First-principles data

r2SCAN gives Ni₂FeAl (I4/mmm) a permittivity at 633 nm (ε1) of 7.8 and a permittivity at 633 nm (ε2) of 16.
r2SCAN gives ordered AgIn₀.₅Al₀.₅ (P4/mmm) a permittivity at 633 nm (ε1) of -20 and a permittivity at 633 nm (ε2) of 16.
r2SCAN predicts that LuNi2 Laves phase (Fd-3m) has a permittivity at 633 nm (ε1) of -4.6 and a permittivity at 633 nm (ε2) of 26.
r²SCAN+rVV10 gives La₃HfAs₄ (Cmmm) a permittivity at 633 nm (ε1) of 10 and a permittivity at 633 nm (ε2) of 9.3.